DFT results

With r2SCAN, we obtain for Te on Cu sites at the Σ9 (221)[1-10] STGB in fcc Cu (one Te atom per 0.39 nm² of GB area, tension normal to the GB at 0 K, lateral lattice parameters fixed, 80-site bicrystal, minimum width 5.1 Å, GB spacing 12 Å, strain relative to the length of the clean bicrystal) (remark: not fully relaxed) a maximum void radius (center to nearest nucleus) at 21% strain of 3.0 Å and a largest lateral relative displacement of neighbouring atom pairs at 21% strain of 1.9 Å.